DFT results

Li2Pd2Be [R-3m]
functional: r2SCAN meta-GGA
density ρ: 6.36 g/cm^3
energy relative to competing phases: 75 meV/atom
cohesive energy per atom: 3.41 eV/atom
total DOS at the Fermi energy: 0.29 per eV per atom

Ir2Si [P-3m1]
functional: r²SCAN+rVV10
density ρ: 16.85 g/cm^3
energy relative to competing phases: 170 meV/atom
cohesive energy per atom: 7.05 eV/atom
total DOS at the Fermi energy: 0.35 per eV per atom
lab value: Ir2Si (Pnma): density 17.066 g/cm³ (X-ray)

WCoSi [Ama2]
functional: r2SCAN meta-GGA
density ρ: 12.53 g/cm^3
energy relative to competing phases: -67 meV/atom
cohesive energy per atom: 6.17 eV/atom
total DOS at the Fermi energy: 0.22 per eV per atom

Ho2Cu3ScO6 [P6_3/mcm]
functional: r2SCAN meta-GGA
density ρ: 6.43 g/cm^3

BaThO3 [Pnma]
functional: r²SCAN+U
density ρ: 7.58 g/cm^3
energy relative to competing phases: 10 meV/atom
lab value: BaThO3 (cubic perovskite, Pm-3m): density 7.63 g/cm³ (theoretical density)

CsRbMo3Tc3Sb3Se3 [P21/m]
functional: r²SCAN+rVV10
density ρ: 6.35 g/cm^3
energy relative to competing phases: 81 meV/atom
cohesive energy per atom: 4.47 eV/atom

BaCd4Al12Se9S12 [Fmm2]
functional: r²SCAN+rVV10
density ρ: 3.65 g/cm^3
energy relative to competing phases: 38 meV/atom
cohesive energy per atom: 4.11 eV/atom

KZr2O2N [P6_3/mmc]
functional: r2SCAN meta-GGA
density ρ: 5.49 g/cm^3
energy relative to competing phases: 60 meV/atom
cohesive energy per atom: 6.25 eV/atom
total DOS at the Fermi energy: 0.24 per eV per atom

Ca3MgTe4 [Pm-3m]
functional: r2SCAN meta-GGA
density ρ: 4.37 g/cm^3
energy relative to competing phases: 53 meV/atom
cohesive energy per atom: 3.79 eV/atom

RbAl6Si2F27 [C2]
functional: r2SCAN meta-GGA
density ρ: 3.33 g/cm^3
energy relative to competing phases: 22 meV/atom
cohesive energy per atom: 5.23 eV/atom

Bi4Fe8O19 [P2/m]
functional: r²SCAN+U
density ρ: 6.63 g/cm^3
energy relative to competing phases: 34 meV/atom

K2ZnSe2 [Ibam]
functional: r2SCAN meta-GGA
density ρ: 3.40 g/cm^3
energy relative to competing phases: -48 meV/atom
cohesive energy per atom: 2.88 eV/atom

Hf3Os2GaBi [I4/mmm]
functional: r2SCAN meta-GGA
density ρ: 14.32 g/cm^3
cohesive energy per atom: 6.31 eV/atom
total DOS at the Fermi energy: 0.288 per eV per atom

Be4W2H12C3O8F4 [Cmc2_1]
functional: r²SCAN+rVV10
density ρ: 3.32 g/cm^3
energy relative to competing phases: 33 meV/atom
cohesive energy per atom: 4.99 eV/atom

Pd2AlGe2 [P-3m1]
functional: r2SCAN meta-GGA
density ρ: 7.59 g/cm^3
energy relative to competing phases: 246 meV/atom
cohesive energy per atom: 4.20 eV/atom
total DOS at the Fermi energy: 0.61 per eV per atom

La7Au3 [P63mc]
functional: r2SCAN meta-GGA
density ρ: 7.99 g/cm^3
energy relative to competing phases: 0 meV/atom
cohesive energy per atom: 4.34 eV/atom
total DOS at the Fermi energy: 0.99 per eV per atom